Simulation summary

orthorhombic Lu6Ni2Sn (space group Immm), r2SCAN structure, axes a < b < c by r²SCAN + Boltzmann transport with a constant mean free path (remark: this method missed its lab check; the bands' parts of the mean Hall coefficient nearly cancel, so unequal scattering could change even its sign) -> ordinary weak-field Hall coefficient at 295 K (negative if electron-like) (field along a) -6.63 ×10⁻¹⁰ m³/C, ordinary weak-field Hall coefficient at 295 K (negative if electron-like) (field along b) 7.86 ×10⁻¹⁰ m³/C, ordinary weak-field Hall coefficient at 295 K (negative if electron-like) (field along c) 3.33 ×10⁻¹⁰ m³/C, ordinary weak-field Hall coefficient at 295 K (negative if electron-like) (averaged over directions) 1.52 ×10⁻¹⁰ m³/C
MgZn2-type ScRe2, r2SCAN structure by LAK + Boltzmann transport with a constant mean free path (remark: the same calculation in r2SCAN missed its lab check; the mean Hall coefficient's sign depends on the scattering that is assumed) -> ordinary weak-field Hall coefficient at 295 K (negative if electron-like) (field along a) -1.91 ×10⁻¹⁰ m³/C, ordinary weak-field Hall coefficient at 295 K (negative if electron-like) (field along c) 1.14 ×10⁻¹⁰ m³/C, ordinary weak-field Hall coefficient at 295 K (negative if electron-like) (averaged over directions) -0.889 ×10⁻¹⁰ m³/C
ReAl12 (space group Im-3), r2SCAN structure by r²SCAN with spin–orbit coupling + Boltzmann transport with a constant mean free path (remark: the same calculation in r2SCAN missed its lab check) -> ordinary weak-field Hall coefficient at 295 K (negative if electron-like) 9.66 ×10⁻¹⁰ m³/C
hexagonal BaNi2Al9 (space group P6/mmm), r2SCAN structure by r²SCAN with spin–orbit coupling + Boltzmann transport with a constant relaxation time (remark: the same calculation in r2SCAN missed its lab check on Hall coefficients for a constant mean free path; a component's sign depends on the scattering that is assumed) -> ordinary weak-field Hall coefficient at 295 K (negative if electron-like) (field along a) 5.28 ×10⁻¹⁰ m³/C, ordinary weak-field Hall coefficient at 295 K (negative if electron-like) (field along c) 4.00 ×10⁻¹⁰ m³/C, ordinary weak-field Hall coefficient at 295 K (negative if electron-like) (averaged over directions) 4.85 ×10⁻¹⁰ m³/C
monoclinic Sc3RhC4 (space group C2/m), r2SCAN structure, axes c < a < b by PBEsol + Boltzmann transport with a constant mean free path (remark: the same calculation in r2SCAN missed its lab check; so anisotropic that a polycrystal's value can lie far from the mean) -> ordinary weak-field Hall coefficient at 295 K (negative if electron-like) (averaged over directions) 7.87 ×10⁻¹⁰ m³/C
rhombohedral Na2Li5Sn4 (space group R-3m), r2SCAN structure by HSE06 + Boltzmann transport with a constant relaxation time (remark: the same calculation in r2SCAN missed its lab check on Hall coefficients for a constant mean free path; so anisotropic that a polycrystal's value can lie far from the mean; numerically unsure, as it hardly conducts in one direction) -> ordinary weak-field Hall coefficient at 295 K (negative if electron-like) (field along a) -0.063 ×10⁻¹⁰ m³/C, ordinary weak-field Hall coefficient at 295 K (negative if electron-like) (field along c) -2.01 ×10⁻¹⁰ m³/C, ordinary weak-field Hall coefficient at 295 K (negative if electron-like) (averaged over directions) -0.712 ×10⁻¹⁰ m³/C
orthorhombic ScNiGa2 (space group Cmcm), r2SCAN structure, axes a < c < b by HSE06 + Boltzmann transport with a constant relaxation time (remark: the same calculation in r2SCAN missed its lab check on Hall coefficients for a constant mean free path) -> ordinary weak-field Hall coefficient at 295 K (negative if electron-like) (field along a) 0.090 ×10⁻¹⁰ m³/C, ordinary weak-field Hall coefficient at 295 K (negative if electron-like) (field along b) 5.33 ×10⁻¹⁰ m³/C, ordinary weak-field Hall coefficient at 295 K (negative if electron-like) (field along c) 3.36 ×10⁻¹⁰ m³/C, ordinary weak-field Hall coefficient at 295 K (negative if electron-like) (averaged over directions) 2.93 ×10⁻¹⁰ m³/C
orthorhombic Li4La3Ge4 (space group Immm), r2SCAN structure, axes a < b < c by PBEsol + Boltzmann transport with a constant mean free path (remark: the same calculation in r2SCAN missed its lab check; so anisotropic that a polycrystal's value can lie far from the mean) -> ordinary weak-field Hall coefficient at 295 K (negative if electron-like) (field along a) -5.43 ×10⁻¹⁰ m³/C, ordinary weak-field Hall coefficient at 295 K (negative if electron-like) (field along b) 12.5 ×10⁻¹⁰ m³/C, ordinary weak-field Hall coefficient at 295 K (negative if electron-like) (field along c) 16.7 ×10⁻¹⁰ m³/C, ordinary weak-field Hall coefficient at 295 K (negative if electron-like) (averaged over directions) 7.90 ×10⁻¹⁰ m³/C
monoclinic RhBi2, r2SCAN structure, axes b < a < c by r²SCAN + Boltzmann transport with a constant mean free path (remark: this method missed its lab check; the bands' parts of the mean Hall coefficient nearly cancel, so unequal scattering could change even its sign; so anisotropic that a polycrystal's value can lie far from the mean) -> ordinary weak-field Hall coefficient at 295 K (negative if electron-like) (averaged over directions) -12.3 ×10⁻¹⁰ m³/C
tetragonal Pt2CdZn (space group P4/mmm), r2SCAN structure by r²SCAN with spin–orbit coupling + Boltzmann transport with a constant mean free path (remark: the same calculation in r2SCAN missed its lab check) -> ordinary weak-field Hall coefficient at 295 K (negative if electron-like) (field along a) 0.051 ×10⁻¹⁰ m³/C, ordinary weak-field Hall coefficient at 295 K (negative if electron-like) (field along c) 3.91 ×10⁻¹⁰ m³/C, ordinary weak-field Hall coefficient at 295 K (negative if electron-like) (averaged over directions) 1.34 ×10⁻¹⁰ m³/C
orthorhombic NiPdTe (space group Pnma), r2SCAN structure, axes b < c < a by LAK + Boltzmann transport with a constant relaxation time (remark: the same calculation in r2SCAN missed its lab check on Hall coefficients for a constant mean free path) -> ordinary weak-field Hall coefficient at 295 K (negative if electron-like) (field along a) -0.614 ×10⁻¹⁰ m³/C, ordinary weak-field Hall coefficient at 295 K (negative if electron-like) (field along b) -4.94 ×10⁻¹⁰ m³/C, ordinary weak-field Hall coefficient at 295 K (negative if electron-like) (field along c) 4.36 ×10⁻¹⁰ m³/C, ordinary weak-field Hall coefficient at 295 K (negative if electron-like) (averaged over directions) -0.397 ×10⁻¹⁰ m³/C
orthorhombic Lu2Ni3Si5 (space group Ibam), r2SCAN structure, axes c < a < b by LAK + Boltzmann transport with a constant mean free path (remark: the same calculation in r2SCAN missed its lab check) -> ordinary weak-field Hall coefficient at 295 K (negative if electron-like) (field along a) 7.34 ×10⁻¹⁰ m³/C, ordinary weak-field Hall coefficient at 295 K (negative if electron-like) (field along b) 7.99 ×10⁻¹⁰ m³/C, ordinary weak-field Hall coefficient at 295 K (negative if electron-like) (field along c) 10.3 ×10⁻¹⁰ m³/C, ordinary weak-field Hall coefficient at 295 K (negative if electron-like) (averaged over directions) 8.53 ×10⁻¹⁰ m³/C
orthorhombic Ba2BiSb2 (space group Immm), r2SCAN structure, axes a < b < c by r²SCAN + Boltzmann transport with a constant relaxation time (remark: this method missed its lab check on Hall coefficients for a constant mean free path; without dispersion, so weakly bound layers or chains may lie too far apart; a component's sign depends on the scattering that is assumed; so anisotropic that a polycrystal's value can lie far from the mean) -> ordinary weak-field Hall coefficient at 295 K (negative if electron-like) (field along a) -3.57 ×10⁻¹⁰ m³/C, ordinary weak-field Hall coefficient at 295 K (negative if electron-like) (field along b) 13.9 ×10⁻¹⁰ m³/C, ordinary weak-field Hall coefficient at 295 K (negative if electron-like) (field along c) 7.06 ×10⁻¹⁰ m³/C, ordinary weak-field Hall coefficient at 295 K (negative if electron-like) (averaged over directions) 5.79 ×10⁻¹⁰ m³/C
Zr5InPb3 (space group P63/mcm), r2SCAN structure by HSE06 + Boltzmann transport with a constant relaxation time (remark: the same calculation in r2SCAN missed its lab check on Hall coefficients for a constant mean free path; so anisotropic that a polycrystal's value can lie far from the mean) -> ordinary weak-field Hall coefficient at 295 K (negative if electron-like) (field along a) -2.59 ×10⁻¹⁰ m³/C, ordinary weak-field Hall coefficient at 295 K (negative if electron-like) (field along c) -7.71 ×10⁻¹⁰ m³/C, ordinary weak-field Hall coefficient at 295 K (negative if electron-like) (averaged over directions) -4.30 ×10⁻¹⁰ m³/C
tetragonal Pt8In2As (space group P4/mmm), r2SCAN structure by LAK + Boltzmann transport with a constant mean free path (remark: the same calculation in r2SCAN missed its lab check) -> ordinary weak-field Hall coefficient at 295 K (negative if electron-like) (field along a) 6.93 ×10⁻¹⁰ m³/C, ordinary weak-field Hall coefficient at 295 K (negative if electron-like) (field along c) 9.48 ×10⁻¹⁰ m³/C, ordinary weak-field Hall coefficient at 295 K (negative if electron-like) (averaged over directions) 7.78 ×10⁻¹⁰ m³/C
tetragonal CaGa2Al2 (space group I4/mmm), r2SCAN structure by PBEsol + Boltzmann transport with a constant mean free path (remark: the same calculation in r2SCAN missed its lab check; the mean Hall coefficient's sign depends on the scattering that is assumed; so anisotropic that a polycrystal's value can lie far from the mean) -> ordinary weak-field Hall coefficient at 295 K (negative if electron-like) (field along a) 1.51 ×10⁻¹⁰ m³/C, ordinary weak-field Hall coefficient at 295 K (negative if electron-like) (field along c) -1.81 ×10⁻¹⁰ m³/C, ordinary weak-field Hall coefficient at 295 K (negative if electron-like) (averaged over directions) 0.401 ×10⁻¹⁰ m³/C
AlB2-type VB2, r2SCAN structure by LAK + Boltzmann transport with a constant mean free path (remark: the same calculation in r2SCAN missed its lab check) -> ordinary weak-field Hall coefficient at 295 K (negative if electron-like) (field along a) -0.273 ×10⁻¹⁰ m³/C, ordinary weak-field Hall coefficient at 295 K (negative if electron-like) (field along c) -0.196 ×10⁻¹⁰ m³/C, ordinary weak-field Hall coefficient at 295 K (negative if electron-like) (averaged over directions) -0.248 ×10⁻¹⁰ m³/C
antiperovskite La3PbC, r2SCAN structure by r²SCAN with spin–orbit coupling + Boltzmann transport with a constant relaxation time (remark: the same calculation in r2SCAN missed its lab check on Hall coefficients for a constant mean free path) -> ordinary weak-field Hall coefficient at 295 K (negative if electron-like) -6.74 ×10⁻¹⁰ m³/C
orthorhombic Lu3Ge4 (space group Cmcm), r2SCAN structure, axes a < b < c by LAK + Boltzmann transport with a constant relaxation time (remark: the same calculation in r2SCAN missed its lab check on Hall coefficients for a constant mean free path) -> ordinary weak-field Hall coefficient at 295 K (negative if electron-like) (field along a) 5.27 ×10⁻¹⁰ m³/C, ordinary weak-field Hall coefficient at 295 K (negative if electron-like) (field along b) 10.3 ×10⁻¹⁰ m³/C, ordinary weak-field Hall coefficient at 295 K (negative if electron-like) (field along c) 8.52 ×10⁻¹⁰ m³/C, ordinary weak-field Hall coefficient at 295 K (negative if electron-like) (averaged over directions) 8.02 ×10⁻¹⁰ m³/C
MnP-type NiSi, r2SCAN structure, axes b < a < c by r²SCAN + Boltzmann transport with a constant mean free path (remark: this method missed its lab check) -> ordinary weak-field Hall coefficient at 295 K (negative if electron-like) (field along a) 0.792 ×10⁻¹⁰ m³/C, ordinary weak-field Hall coefficient at 295 K (negative if electron-like) (field along b) -3.82 ×10⁻¹⁰ m³/C, ordinary weak-field Hall coefficient at 295 K (negative if electron-like) (field along c) 0.402 ×10⁻¹⁰ m³/C, ordinary weak-field Hall coefficient at 295 K (negative if electron-like) (averaged over directions) -0.874 ×10⁻¹⁰ m³/C
tetragonal ZrNi2Al5 (space group I4/mmm), r2SCAN structure by HSE06 + Boltzmann transport with a constant relaxation time (remark: the same calculation in r2SCAN missed its lab check on Hall coefficients for a constant mean free path; so anisotropic that a polycrystal's value can lie far from the mean) -> ordinary weak-field Hall coefficient at 295 K (negative if electron-like) (field along a) 0.506 ×10⁻¹⁰ m³/C, ordinary weak-field Hall coefficient at 295 K (negative if electron-like) (field along c) -0.490 ×10⁻¹⁰ m³/C, ordinary weak-field Hall coefficient at 295 K (negative if electron-like) (averaged over directions) 0.174 ×10⁻¹⁰ m³/C
orthorhombic Zr5Pd9P7 (space group Amm2), r2SCAN structure, axes a < c < b by r²SCAN + Boltzmann transport with a constant relaxation time (remark: this method missed its lab check on Hall coefficients for a constant mean free path; a component's sign depends on the scattering that is assumed) -> ordinary weak-field Hall coefficient at 295 K (negative if electron-like) (field along a) -2.40 ×10⁻¹⁰ m³/C, ordinary weak-field Hall coefficient at 295 K (negative if electron-like) (field along b) -3.92 ×10⁻¹⁰ m³/C, ordinary weak-field Hall coefficient at 295 K (negative if electron-like) (field along c) 50.1 ×10⁻¹⁰ m³/C, ordinary weak-field Hall coefficient at 295 K (negative if electron-like) (averaged over directions) 14.6 ×10⁻¹⁰ m³/C
Ca3Pb (space group Pm-3m), r2SCAN structure by r²SCAN + Boltzmann transport with a constant relaxation time (remark: this method missed its lab check on Hall coefficients for a constant mean free path; its Fermi surface is small, so slight doping could change this greatly; it has a gap, or nearly one, in some functional, so may be no metal; the lattice has imaginary phonons at 295 K in one or more functionals) -> ordinary weak-field Hall coefficient at 295 K (negative if electron-like) -581 ×10⁻¹⁰ m³/C
cubic Laves phase Al2Lu, r2SCAN structure by HSE06 + Boltzmann transport with a constant mean free path (remark: the same calculation in r2SCAN missed its lab check) -> ordinary weak-field Hall coefficient at 295 K (negative if electron-like) 3.02 ×10⁻¹⁰ m³/C
tetragonal In4PbBi3 (space group I4/mcm), r2SCAN structure by PBEsol + Boltzmann transport with a constant relaxation time (remark: the same calculation in r2SCAN missed its lab check on Hall coefficients for a constant mean free path; without dispersion, so weakly bound layers or chains may lie too far apart; so anisotropic that a polycrystal's value can lie far from the mean) -> ordinary weak-field Hall coefficient at 295 K (negative if electron-like) (field along a) 10.4 ×10⁻¹⁰ m³/C, ordinary weak-field Hall coefficient at 295 K (negative if electron-like) (field along c) 5.55 ×10⁻¹⁰ m³/C, ordinary weak-field Hall coefficient at 295 K (negative if electron-like) (averaged over directions) 8.78 ×10⁻¹⁰ m³/C
trigonal CaAl2Ge2 (space group P-3m1), r2SCAN structure by LAK + Boltzmann transport with a constant relaxation time (remark: the same calculation in r2SCAN missed its lab check on Hall coefficients for a constant mean free path; its Fermi surface is small, so slight doping could change this greatly; the mean Hall coefficient's sign depends on the scattering that is assumed; so anisotropic that a polycrystal's value can lie far from the mean) -> ordinary weak-field Hall coefficient at 295 K (negative if electron-like) (field along a) 386 ×10⁻¹⁰ m³/C, ordinary weak-field Hall coefficient at 295 K (negative if electron-like) (field along c) 389 ×10⁻¹⁰ m³/C, ordinary weak-field Hall coefficient at 295 K (negative if electron-like) (averaged over directions) 387 ×10⁻¹⁰ m³/C
orthorhombic IrCuAl2 (space group Cmme), r2SCAN structure, axes a < c < b by PBEsol + Boltzmann transport with a constant mean free path (remark: the same calculation in r2SCAN missed its lab check; a component's sign depends on the scattering that is assumed; so anisotropic that a polycrystal's value can lie far from the mean) -> ordinary weak-field Hall coefficient at 295 K (negative if electron-like) (field along a) 13.1 ×10⁻¹⁰ m³/C, ordinary weak-field Hall coefficient at 295 K (negative if electron-like) (field along b) 22.4 ×10⁻¹⁰ m³/C, ordinary weak-field Hall coefficient at 295 K (negative if electron-like) (field along c) -18.4 ×10⁻¹⁰ m³/C, ordinary weak-field Hall coefficient at 295 K (negative if electron-like) (averaged over directions) 5.69 ×10⁻¹⁰ m³/C
Y5Pd2In4 (space group Pbam), r2SCAN structure, axes c < a < b by r²SCAN with spin–orbit coupling + Boltzmann transport with a constant relaxation time (remark: the same calculation in r2SCAN missed its lab check on Hall coefficients for a constant mean free path; a component's sign depends on the scattering that is assumed; so anisotropic that a polycrystal's value can lie far from the mean) -> ordinary weak-field Hall coefficient at 295 K (negative if electron-like) (field along a) -3.21 ×10⁻¹⁰ m³/C, ordinary weak-field Hall coefficient at 295 K (negative if electron-like) (field along b) 2.32 ×10⁻¹⁰ m³/C, ordinary weak-field Hall coefficient at 295 K (negative if electron-like) (field along c) 1.25 ×10⁻¹⁰ m³/C, ordinary weak-field Hall coefficient at 295 K (negative if electron-like) (averaged over directions) 0.118 ×10⁻¹⁰ m³/C
D019 WIr3 (space group P63/mmc), r2SCAN structure by r²SCAN + Boltzmann transport with a constant mean free path (remark: this method missed its lab check; a component's sign depends on the scattering that is assumed; the bands' parts of the mean Hall coefficient nearly cancel, so unequal scattering could change even its sign) -> ordinary weak-field Hall coefficient at 295 K (negative if electron-like) (field along a) -0.691 ×10⁻¹⁰ m³/C, ordinary weak-field Hall coefficient at 295 K (negative if electron-like) (field along c) 2.99 ×10⁻¹⁰ m³/C, ordinary weak-field Hall coefficient at 295 K (negative if electron-like) (averaged over directions) 0.537 ×10⁻¹⁰ m³/C
TiGeSb (space group P4/nmm), r2SCAN structure by r²SCAN + Boltzmann transport with a constant mean free path (remark: this method missed its lab check; a component's sign depends on the scattering that is assumed; so anisotropic that a polycrystal's value can lie far from the mean) -> ordinary weak-field Hall coefficient at 295 K (negative if electron-like) (field along a) 3.08 ×10⁻¹⁰ m³/C, ordinary weak-field Hall coefficient at 295 K (negative if electron-like) (field along c) 3.50 ×10⁻¹⁰ m³/C, ordinary weak-field Hall coefficient at 295 K (negative if electron-like) (averaged over directions) 3.22 ×10⁻¹⁰ m³/C
Cu3Au-type PdCu3, r2SCAN structure by r²SCAN + Boltzmann transport with a constant relaxation time (remark: this method missed its lab check on Hall coefficients for a constant mean free path) -> ordinary weak-field Hall coefficient at 295 K (negative if electron-like) -0.829 ×10⁻¹⁰ m³/C
orthorhombic Pt2Al (space group Pmma), r2SCAN structure, axes b < c < a by r²SCAN + Boltzmann transport with a constant relaxation time (remark: this method missed its lab check on Hall coefficients for a constant mean free path; the mean Hall coefficient's sign depends on the scattering that is assumed) -> ordinary weak-field Hall coefficient at 295 K (negative if electron-like) (field along a) -14.3 ×10⁻¹⁰ m³/C, ordinary weak-field Hall coefficient at 295 K (negative if electron-like) (field along b) -12.1 ×10⁻¹⁰ m³/C, ordinary weak-field Hall coefficient at 295 K (negative if electron-like) (field along c) 2.77 ×10⁻¹⁰ m³/C, ordinary weak-field Hall coefficient at 295 K (negative if electron-like) (averaged over directions) -7.86 ×10⁻¹⁰ m³/C